Relaxed structures from a DFT study of an ordered alloy with Ni on 1 of 16 W sites in W (Im-3m); neutral W15Ni cell of symmetry Pm-3m, in tension along [100]

They can include metastable forms, forms that only their symmetry keeps from distorting, and reference structures, such as a clean host or a free molecule. Many lattices were held, and may come from another functional.

The crystal with its guest (W15Ni), relaxed in r2SCAN with the lattice free:
{"group": "Pm-3m", "cell": {"a": 6.3}, "sites": [["Ni", "1a", 0, 0, 0], ["W", "1b", 0.5, 0.5, 0.5], ["W", "3c", 0, 0.5, 0.5], ["W", "3d", 0, 0, 0.5], ["W", "8g", 0.2491, 0.2491, 0.2491]]}

The crystal with its guest (W15Ni), relaxed in r2SCAN with its tensile strain held at 1% and its other strains free:
{"group": "P4/mmm", "cell": {"a": 6.281, "c": 6.363}, "sites": [["Ni", "1a", 0, 0, 0], ["W", "1b", 0, 0, 0.5], ["W", "1c", 0.5, 0.5, 0], ["W", "1d", 0.5, 0.5, 0.5], ["W", "2e", 0, 0.5, 0.5], ["W", "2f", 0, 0.5, 0], ["W", "8r", 0.2491, 0.2491, 0.2493]]}

The crystal with its guest (W15Ni), relaxed in r2SCAN with its tensile strain held at 2.5% and its other strains free:
{"group": "P4/mmm", "cell": {"a": 6.253, "c": 6.458}, "sites": [["Ni", "1a", 0, 0, 0], ["W", "1b", 0, 0, 0.5], ["W", "1c", 0.5, 0.5, 0], ["W", "1d", 0.5, 0.5, 0.5], ["W", "2e", 0, 0.5, 0.5], ["W", "2f", 0, 0.5, 0], ["W", "8r", 0.249, 0.249, 0.2495]]}

The crystal with its guest (W15Ni), relaxed in r2SCAN with its tensile strain held at 5% and its other strains free:
{"group": "P4/mmm", "cell": {"a": 6.208, "c": 6.615}, "sites": [["Ni", "1a", 0, 0, 0], ["W", "1b", 0, 0, 0.5], ["W", "1c", 0.5, 0.5, 0], ["W", "1d", 0.5, 0.5, 0.5], ["W", "2e", 0, 0.5, 0.5], ["W", "2f", 0, 0.5, 0], ["W", "8r", 0.2487, 0.2487, 0.2499]]}

The crystal with its guest (W15Ni), relaxed in r2SCAN with its tensile strain held at 7.5% and its other strains free:
{"group": "P4/mmm", "cell": {"a": 6.162, "c": 6.773}, "sites": [["Ni", "1a", 0, 0, 0], ["W", "1b", 0, 0, 0.5], ["W", "1c", 0.5, 0.5, 0], ["W", "1d", 0.5, 0.5, 0.5], ["W", "2e", 0, 0.5, 0.5], ["W", "2f", 0, 0.5, 0], ["W", "8r", 0.2484, 0.2484, 0.2505]]}

The crystal with its guest (W15Ni), relaxed in r2SCAN with its tensile strain held at 10% and its other strains free:
{"group": "P4/mmm", "cell": {"a": 6.111, "c": 6.93}, "sites": [["Ni", "1a", 0, 0, 0], ["W", "1b", 0, 0, 0.5], ["W", "1c", 0.5, 0.5, 0], ["W", "1d", 0.5, 0.5, 0.5], ["W", "2e", 0, 0.5, 0.5], ["W", "2f", 0, 0.5, 0], ["W", "8r", 0.248, 0.248, 0.2512]]}

The crystal with its guest (W15Ni), relaxed in r2SCAN with its tensile strain held at 12.5% and its other strains free:
{"group": "P4/mmm", "cell": {"a": 6.055, "c": 7.088}, "sites": [["Ni", "1a", 0, 0, 0], ["W", "1b", 0, 0, 0.5], ["W", "1c", 0.5, 0.5, 0], ["W", "1d", 0.5, 0.5, 0.5], ["W", "2e", 0, 0.5, 0.5], ["W", "2f", 0, 0.5, 0], ["W", "8r", 0.2476, 0.2476, 0.2514]]}

The crystal with its guest (W15Ni), relaxed in r2SCAN with its tensile strain held at 15% and its other strains free:
{"group": "P4/mmm", "cell": {"a": 5.993, "c": 7.245}, "sites": [["Ni", "1a", 0, 0, 0], ["W", "1b", 0, 0, 0.5], ["W", "1c", 0.5, 0.5, 0], ["W", "1d", 0.5, 0.5, 0.5], ["W", "2e", 0, 0.5, 0.5], ["W", "2f", 0, 0.5, 0], ["W", "8r", 0.2473, 0.2473, 0.2494]]}

The crystal with its guest (W15Ni), relaxed in r2SCAN with its tensile strain held at 17.5% and its other strains free:
{"group": "P4/mmm", "cell": {"a": 5.926, "c": 7.403}, "sites": [["Ni", "1a", 0, 0, 0], ["W", "1b", 0, 0, 0.5], ["W", "1c", 0.5, 0.5, 0], ["W", "1d", 0.5, 0.5, 0.5], ["W", "2e", 0, 0.5, 0.5], ["W", "2f", 0, 0.5, 0], ["W", "8r", 0.2469, 0.2469, 0.2469]]}

The crystal with its guest (W15Ni), relaxed in r2SCAN with its tensile strain held at 13.5% and its other strains free:
{"group": "P4/mmm", "cell": {"a": 6.031, "c": 7.151}, "sites": [["Ni", "1a", 0, 0, 0], ["W", "1b", 0, 0, 0.5], ["W", "1c", 0.5, 0.5, 0], ["W", "1d", 0.5, 0.5, 0.5], ["W", "2e", 0, 0.5, 0.5], ["W", "2f", 0, 0.5, 0], ["W", "8r", 0.2475, 0.2475, 0.2506]]}

The crystal with its guest (W15Ni), relaxed in PBEsol with the lattice free:
{"group": "Pm-3m", "cell": {"a": 6.274}, "sites": [["Ni", "1a", 0, 0, 0], ["W", "1b", 0.5, 0.5, 0.5], ["W", "3c", 0, 0.5, 0.5], ["W", "3d", 0, 0, 0.5], ["W", "8g", 0.2494, 0.2494, 0.2494]]}

The crystal with its guest (W15Ni), relaxed in PBEsol with its tensile strain held at 1% and its other strains free:
{"group": "P4/mmm", "cell": {"a": 6.254, "c": 6.336}, "sites": [["Ni", "1a", 0, 0, 0], ["W", "1b", 0, 0, 0.5], ["W", "1c", 0.5, 0.5, 0], ["W", "1d", 0.5, 0.5, 0.5], ["W", "2e", 0, 0.5, 0.5], ["W", "2f", 0, 0.5, 0], ["W", "8r", 0.2493, 0.2493, 0.2495]]}

The crystal with its guest (W15Ni), relaxed in PBEsol with its tensile strain held at 2.5% and its other strains free:
{"group": "P4/mmm", "cell": {"a": 6.227, "c": 6.43}, "sites": [["Ni", "1a", 0, 0, 0], ["W", "1b", 0, 0, 0.5], ["W", "1c", 0.5, 0.5, 0], ["W", "1d", 0.5, 0.5, 0.5], ["W", "2e", 0, 0.5, 0.5], ["W", "2f", 0, 0.5, 0], ["W", "8r", 0.2492, 0.2492, 0.2497]]}

The crystal with its guest (W15Ni), relaxed in PBEsol with its tensile strain held at 5% and its other strains free:
{"group": "P4/mmm", "cell": {"a": 6.179, "c": 6.587}, "sites": [["Ni", "1a", 0, 0, 0], ["W", "1b", 0, 0, 0.5], ["W", "1c", 0.5, 0.5, 0], ["W", "1d", 0.5, 0.5, 0.5], ["W", "2e", 0, 0.5, 0.5], ["W", "2f", 0, 0.5, 0], ["W", "8r", 0.2489, 0.2489, 0.2501]]}

The crystal with its guest (W15Ni), relaxed in PBEsol with its tensile strain held at 7.5% and its other strains free:
{"group": "P4/mmm", "cell": {"a": 6.133, "c": 6.744}, "sites": [["Ni", "1a", 0, 0, 0], ["W", "1b", 0, 0, 0.5], ["W", "1c", 0.5, 0.5, 0], ["W", "1d", 0.5, 0.5, 0.5], ["W", "2e", 0, 0.5, 0.5], ["W", "2f", 0, 0.5, 0], ["W", "8r", 0.2485, 0.2485, 0.2505]]}

The crystal with its guest (W15Ni), relaxed in PBEsol with its tensile strain held at 10% and its other strains free:
{"group": "P4/mmm", "cell": {"a": 6.08, "c": 6.901}, "sites": [["Ni", "1a", 0, 0, 0], ["W", "1b", 0, 0, 0.5], ["W", "1c", 0.5, 0.5, 0], ["W", "1d", 0.5, 0.5, 0.5], ["W", "2e", 0, 0.5, 0.5], ["W", "2f", 0, 0.5, 0], ["W", "8r", 0.2481, 0.2481, 0.2509]]}

The crystal with its guest (W15Ni), relaxed in PBEsol with its tensile strain held at 15% and its other strains free:
{"group": "P4/mmm", "cell": {"a": 5.955, "c": 7.215}, "sites": [["Ni", "1a", 0, 0, 0], ["W", "1b", 0, 0, 0.5], ["W", "1c", 0.5, 0.5, 0], ["W", "1d", 0.5, 0.5, 0.5], ["W", "2e", 0, 0.5, 0.5], ["W", "2f", 0, 0.5, 0], ["W", "8r", 0.2473, 0.2473, 0.2483]]}

The crystal with its guest (W15Ni), relaxed in PBEsol with its tensile strain held at 13.75% and its other strains free:
{"group": "P4/mmm", "cell": {"a": 5.988, "c": 7.136}, "sites": [["Ni", "1a", 0, 0, 0], ["W", "1b", 0, 0, 0.5], ["W", "1c", 0.5, 0.5, 0], ["W", "1d", 0.5, 0.5, 0.5], ["W", "2e", 0, 0.5, 0.5], ["W", "2f", 0, 0.5, 0], ["W", "8r", 0.2475, 0.2475, 0.2493]]}

The crystal with its guest (W15Ni), relaxed in PBEsol with its tensile strain held at 12.5% and its other strains free:
{"group": "P4/mmm", "cell": {"a": 6.019, "c": 7.058}, "sites": [["Ni", "1a", 0, 0, 0], ["W", "1b", 0, 0, 0.5], ["W", "1c", 0.5, 0.5, 0], ["W", "1d", 0.5, 0.5, 0.5], ["W", "2e", 0, 0.5, 0.5], ["W", "2f", 0, 0.5, 0], ["W", "8r", 0.2476, 0.2476, 0.2501]]}

The crystal with its guest (W15Ni), relaxed in RPBE with the lattice free:
{"group": "Pm-3m", "cell": {"a": 6.361}, "sites": [["Ni", "1a", 0, 0, 0], ["W", "1b", 0.5, 0.5, 0.5], ["W", "3c", 0, 0.5, 0.5], ["W", "3d", 0, 0, 0.5], ["W", "8g", 0.2494, 0.2494, 0.2494]]}

The crystal with its guest (W15Ni), relaxed in RPBE with its tensile strain held at 1% and its other strains free:
{"group": "P4/mmm", "cell": {"a": 6.341, "c": 6.424}, "sites": [["Ni", "1a", 0, 0, 0], ["W", "1b", 0, 0, 0.5], ["W", "1c", 0.5, 0.5, 0], ["W", "1d", 0.5, 0.5, 0.5], ["W", "2e", 0, 0.5, 0.5], ["W", "2f", 0, 0.5, 0], ["W", "8r", 0.2494, 0.2494, 0.2496]]}

The crystal with its guest (W15Ni), relaxed in RPBE with its tensile strain held at 2.5% and its other strains free:
{"group": "P4/mmm", "cell": {"a": 6.312, "c": 6.52}, "sites": [["Ni", "1a", 0, 0, 0], ["W", "1b", 0, 0, 0.5], ["W", "1c", 0.5, 0.5, 0], ["W", "1d", 0.5, 0.5, 0.5], ["W", "2e", 0, 0.5, 0.5], ["W", "2f", 0, 0.5, 0], ["W", "8r", 0.2492, 0.2492, 0.2498]]}

The crystal with its guest (W15Ni), relaxed in RPBE with its tensile strain held at 5% and its other strains free:
{"group": "P4/mmm", "cell": {"a": 6.265, "c": 6.679}, "sites": [["Ni", "1a", 0, 0, 0], ["W", "1b", 0, 0, 0.5], ["W", "1c", 0.5, 0.5, 0], ["W", "1d", 0.5, 0.5, 0.5], ["W", "2e", 0, 0.5, 0.5], ["W", "2f", 0, 0.5, 0], ["W", "8r", 0.249, 0.249, 0.2503]]}

The crystal with its guest (W15Ni), relaxed in RPBE with its tensile strain held at 7.5% and its other strains free:
{"group": "P4/mmm", "cell": {"a": 6.217, "c": 6.838}, "sites": [["Ni", "1a", 0, 0, 0], ["W", "1b", 0, 0, 0.5], ["W", "1c", 0.5, 0.5, 0], ["W", "1d", 0.5, 0.5, 0.5], ["W", "2e", 0, 0.5, 0.5], ["W", "2f", 0, 0.5, 0], ["W", "8r", 0.2486, 0.2486, 0.2508]]}

The crystal with its guest (W15Ni), relaxed in RPBE with its tensile strain held at 10% and its other strains free:
{"group": "P4/mmm", "cell": {"a": 6.165, "c": 6.997}, "sites": [["Ni", "1a", 0, 0, 0], ["W", "1b", 0, 0, 0.5], ["W", "1c", 0.5, 0.5, 0], ["W", "1d", 0.5, 0.5, 0.5], ["W", "2e", 0, 0.5, 0.5], ["W", "2f", 0, 0.5, 0], ["W", "8r", 0.2482, 0.2482, 0.2515]]}

The crystal with its guest (W15Ni), relaxed in RPBE with its tensile strain held at 15% and its other strains free:
{"group": "P4/mmm", "cell": {"a": 6.043, "c": 7.315}, "sites": [["Ni", "1a", 0, 0, 0], ["W", "1b", 0, 0, 0.5], ["W", "1c", 0.5, 0.5, 0], ["W", "1d", 0.5, 0.5, 0.5], ["W", "2e", 0, 0.5, 0.5], ["W", "2f", 0, 0.5, 0], ["W", "8r", 0.2475, 0.2475, 0.2492]]}

The crystal with its guest (W15Ni), relaxed in RPBE with its tensile strain held at 12.5% and its other strains free:
{"group": "P4/mmm", "cell": {"a": 6.107, "c": 7.156}, "sites": [["Ni", "1a", 0, 0, 0], ["W", "1b", 0, 0, 0.5], ["W", "1c", 0.5, 0.5, 0], ["W", "1d", 0.5, 0.5, 0.5], ["W", "2e", 0, 0.5, 0.5], ["W", "2f", 0, 0.5, 0], ["W", "8r", 0.2477, 0.2477, 0.2512]]}
